DFT results

Crystal & Space group & Case & Theory & Quadrupole coupling eQVzz/h of ¹¹⁵In [MHz] & Net spin on the atom (in its Voronoi cell) [electrons] \\
\hline
bixbyite In2O3 & Ia-3 & interstitial N, charge +2, spin 1/2, about C1 symmetry, nucleus: In with 6 O at 2.10 to 2.27 Å, 2.85 Å from the atom with the most spin & PBEsol on HSE06 geometries & 210 & 0.007 \\